Simulation summary

When Mg<sub>6</sub>AuGa<sub>2</sub> [No. 189] is calculated with DFT-r2SCAN, the density ρ is 4.53 g/cc, the signed distance to the hull of all other phases (positive above) is 6 meV per atom, the energy of cohesion is 2.43 eV per atom and the total DOS at the Fermi energy is 0.35 per eV per atom.

We ran DFT-r2SCAN on NaAsF6 [I4/m] and found that its density ρ is 2.86 g/cc, its signed distance to the hull of all other phases (positive above) is 7 meV per atom and its energy of cohesion is 3.73 eV per atom.